Computed values

According to r²SCAN+D3(BJ), NbSnS₂Se₂ [P6̄m2, no. 187] (P = 2 GPa) has a lattice parameter along the a axis of 3.499 Å, a cell length c of 11.96 Å, a D_calc of 5.677 g cm⁻³, an average nearest-neighbour interatomic distance of 2.594 Å, a minimum distance from Se to its nearest neighbors of 2.678 Å and a d_max from Se to its first coordination shell of 2.678 Å.